Computed values

the aqueous oxidation of the Ge-Ge bond of Ge(OH)2-Ge on an edge of a ten-atom cage cut from germanium and capped with H, as on a (100) face (a cluster model of germanium) by peracetic acid (3 further explicit waters, etchant at 1 mol/L, multistep oxidation) was studied in LC-ωPBE-D3(BJ)/SMD//B3LYP-D4 (remark: this method missed its lab check; B3LYP-D4 and ωB97M-V disagree, so the saddle may be misplaced; ωB97M-V's barriers for Ge and SiGe are far above those from measured etch rates), where its Gibbs energy of activation at 25 °C taken as the largest increase from the reactants or any preceding minimum equals 125.1 kJ mol⁻¹ and its log10 of the pseudo-first-order Eyring rate constant per bond in s⁻¹ at 25 °C and 1 mol/L etchant equals -9.1.